Computed values

| crystal | space group | case | theory | remark | calculated min. direct gap [eV] | lab value |
|---|---|---|---|---|---|---|
| chalcopyrite zinc germanium arsenide | - | -1% uniaxial strain along [001] | PBE+D3(BJ) | - | 0.164 | unstrained ZnGeAs2 (chalcopyrite, I-42d): band gap = 1.15 eV (300 K) |
| Al₄Se₃S | P3m1, No. 156 | on the lattice of Ga4Se3S | B3LYP | - | 3.148 | - |
| WMoSe₄ | - | sheet | DFT-PBEsol | doubtful: the gap is so narrow that the bands may be crossed or inverted | 0.085 | - |
| BaB₂ZrO₆ | R-3, No. 148 | -2% biaxial strain in the (0001) plane | HSE06@PBE | - | 6.853 | - |
| zinc metatitanate (ZnTiO₃) | Pna2₁, No. 33 | -1.5% biaxial strain in the (001) plane | HSEsol | - | 4.460 | unstrained ZnTiO3 (R-3): band gap = 3.06 eV |
| CaCdBr₄ | P2/m, No. 10 | - | r²SCAN+D4 | - | 3.641 | - |
| Y₃Sc₃InN₇ | R3m, No. 160 | - | DFT-PBE | - | 1.006 | - |
| Ga₃AlB₂N₆ | Amm2, No. 38 | at 1 GPa | r²SCAN+rVV10 | - | 2.361 | - |
| Ge₂Si | P3m1, No. 156 | - | HSE06@PBE | - | 1.355 | - |
| Ga₇BAs₈ | Pm, No. 6 | - | HSE06@PBE | - | 1.129 | - |
| PbSnBr₆ | P312, No. 149 | - | r²SCAN+D3(BJ) | - | 2.122 | - |
| CdZnAl₄O₈ | F-43m, No. 216 | at 20 GPa | WC | - | 3.687 | - |
| Al₄SnO₈ | C2/m, No. 12 | +1.5% biaxial strain in the (001) plane | HSE06+D3(BJ)-ATM | - | 5.337 | - |
| scandium(III) telluride (Sc₂Te₃) | - | sheet | DFT-HSE06 | - | 1.987 | - |
| IrHf₂NbO₈ | Cmm2, No. 35 | +2.4% uniaxial strain along [100] | MS2 | - | 0.836 | - |
| InGa₃P₄ | P-4m2, No. 115 | - | PBE+D3(BJ) | - | 1.539 | - |
| Ga₂PSb | P-4m2, No. 115 | - | B3LYP | - | 1.278 | - |
| InBN2 | P-4m2 | - | revPBE | - | 0.777 | - |
| Zn₂GeSiN₄ | P2₁, No. 4 | +4.5% shear strain between [001] and [010] | GLLB-SC | - | 4.134 | - |
| Cd₂HgZnS₄ | P3m1, No. 156 | -3% uniaxial strain along [11-20] | GW (G₀W₀@PBE) | - | 1.164 | - |
| R-niobium pentoxide | - | +2% uniaxial strain along [100], other dimensions held | DFT-PBEsol | - | 2.743 | unstrained Nb2O5 (orthorhombic, Pbam): band gap = 3.5 eV |
| TiGeO₄ | F-43m, No. 216 | - | B3PW91 | - | 6.423 | - |
| In₃GaTe₂Se₂ | P3m1, No. 156 | -1.6% biaxial strain in the (0001) plane | HSE06@PBE | doubtful: the step to a band edge, which was taken from another method's bands, may not hold here | 0.298 | - |
| LiAgO | I4/mmm | - | PBE+D3 | - | 1.720 | - |
| Hf₂TiO₆ | P-3m1, No. 164 | at 15 GPa | PBE0 | - | 4.562 | - |
| MgCdTe2 | P-4m2 | -2.4% uniaxial strain along [001] | HSE06@PBE | - | 2.063 | - |
| zincblende aluminum arsenide | - | - | GW (G₀W₀@PBEsol) | - | 2.673 | smallest direct gap = 2.95 eV (cubic) |
| Mg₃ZnCd₂S₃Se₃ | Cm, No. 8 | -3% uniaxial strain along [010] | HSE06@PBE | - | 2.563 | - |
| InGaAlN3 | P3m1 | -0.75% biaxial strain in the (0001) plane | HSE06@PBE | - | 1.799 | - |
| scandium nitride (ScN) | P6₃/mmc, No. 194 | - | GW (G₀W₀@PBE) | - | 2.103 | ScN (rock-salt, Fm-3m): smallest direct gap = 2.1 eV |
| PbTiO3 | R32 | on the lattice of PbSnO3 | GW (G₀W₀@PBEsol) | - | 1.472 | - |
| Mg2AsI | R3m | at 2 GPa | DFT-PBEsol | - | 0.837 | - |